DFT results

r²SCAN+rVV10+SOC run on orthorhombic CdSn3TeSSe2 [No. 38] (remark: doubtful: it includes the strain energy of another functional's geometry) finished: ΔE_f = -0.42 eV atom⁻¹
SevenNet-0 (machine-learned potential) run on tetragonal KBO2 [No. 122] finished: ΔE_f = -2.10 eV atom⁻¹; vs expt.: KBO2 (R-3c): formation enthalpy -981.6 kJ/mol (298.15 K)
PBEsol run on Cu4Al [C2/m] finished: ΔE_f = -0.16 eV atom⁻¹
r²SCAN+rVV10 run on monoclinic Ca2Mg3Pd2 [No. 12] finished: ΔE_f = -0.50 eV atom⁻¹
SevenNet-0 (machine-learned potential) run on orthorhombic Rb2CdO2 [No. 72] finished: ΔE_f = -1.11 eV atom⁻¹
vdW-DF3-opt2 run on monoclinic InGa3P2Bi2 [No. 6] (remark: doubtful: it includes the strain energy of another functional's geometry) finished: ΔE_f = -0.04 eV atom⁻¹
LDA run on hexagonal Mg3RuGa3Ge2 [No. 189] finished: ΔE_f = -0.24 eV atom⁻¹
r²SCAN+D3(BJ) run on rhombohedral Sb2B3P4As [No. 160] finished: ΔE_f = 0.09 eV atom⁻¹
BEEF-vdW run on monoclinic In6SbAs5 [No. 8] finished: ΔE_f = -0.08 eV atom⁻¹
HSE06 run on tetragonal Ga4N2PAs [No. 121] finished: ΔE_f = -0.21 eV atom⁻¹
PBEsol run on In7As5Sb2 [I-4m2] finished: ΔE_f = -0.14 eV atom⁻¹
OFR2 run on Ti3Hf [Amm2] finished: ΔE_f = 0.04 eV atom⁻¹
rev-vdW-DF2 run on hexagonal Zr2GaC [No. 194] finished: ΔE_f = -0.81 eV atom⁻¹
SOGGA run on rhombohedral GaScO3 [No. 161] finished: ΔE_f = -2.71 eV atom⁻¹
PET-MAD-S 1.6 (machine-learned potential) run on monoclinic AgHg2InTeSe3 [No. 8] finished: ΔE_f = -0.36 eV atom⁻¹
AM05 run on orthorhombic VGe2 [No. 70] (remark: doubtful: it includes the strain energy of another functional's geometry) finished: ΔE_f = -0.24 eV atom⁻¹
MACE-MPA-0 (machine-learned potential) run on monoclinic InGa2AlAs4 [No. 12] finished: ΔE_f = -0.05 eV atom⁻¹
PBEsol run on orthorhombic MgZn2SSe2 [No. 44] finished: ΔE_f = -0.89 eV atom⁻¹
HSE06 run on Ga3In2As4Sb [Cm] finished: ΔE_f = -0.36 eV atom⁻¹
HSE06 run on Cu2ZnI2Cl2 [Cmm2] finished: ΔE_f = -0.74 eV atom⁻¹
r²SCAN+rVV10 run on orthorhombic Ti3In [No. 59] (remark: doubtful: it includes the strain energy of another functional's geometry) finished: ΔE_f = -0.20 eV atom⁻¹
PET-OMAD-S (machine-learned potential) run on orthorhombic ZrMoSiGe [No. 25] (remark: doubtful: it relaxed to a cell whose proportions differ from the given one's by over 8%) finished: ΔE_f = -0.39 eV atom⁻¹
r²SCAN run on tetragonal KSrTi2O6 [No. 123] finished: ΔE_f = -2.96 eV atom⁻¹
r²SCAN+D3(BJ)-ATM run on rhombohedral LaPdCu2 [No. 160] finished: ΔE_f = -0.36 eV atom⁻¹